DFT results

Crystal & Space group & System & Functional & Density-of-states mass of the electrons in HSE06 without spin-orbit coupling [mₑ] \\
\hline
Cu$_{24}$SbP$_{7}$Se$_{16}$S$_{16}$ & Cm & carriers: electrons & HSE06 without spin-orbit coupling, at 300 K & 1.00 \\